Calculated properties

| Crystal | System | Functional | Remark | O K-edge XAS peak cross-section (1st of 4 peaks) [Mb] | Oxygen K-edge photoabsorption cross section at peak 2 of 4 [Mb] | O K-edge absorption cross section at the 3rd of 4 peaks [Mb] | O K-edge XAS peak cross-section (peak 4 of 4) [Mb] |
|---|---|---|---|---|---|---|---|
| underdense amorphous InGaZnO₄ of density 4.75 g/cm³ | O atom (neighbours Ga at 1.84 Å (which has 3 O), In at 2.12 Å (5 O), In at 2.13 Å (6 O); 2.94 Å from the defect) at an O vacancy (charge 0; the missing O was bonded to 2 Ga and 1 Zn; nearest metals Zn at 1.3 Å, Ga at 1.6 Å, Ga at 1.7 Å, Ga at 3.5 Å and In at 3.8 Å), broadened by 1 eV, energy scale aligned to the experimental peak of ZnO | r²SCAN with half a core hole | not checked against measurements; a learned potential made the glass | 0.96 | 1.03 | 0.95 | 0.72 |